Computed values

additional F atom in a-TiN, averaged over cells by r2SCAN on a learned potential's geometries (remark: a learned potential made the glass) => mean hop length along the easiest endless path 1.7 Å
an extra H atom in amorphous Ti60Ni40, mean over cells by r2SCAN on a learned potential's geometries (remark: a learned potential made the glass) => mean hop length along the easiest endless path 1.4 Å
additional F atom in a-Ti$_{35}$Si$_{22}$N$_{43}$, averaged over cells by r2SCAN on a learned potential's geometries (remark: a learned potential made the glass) => mean hop length along the easiest endless path 1.8 Å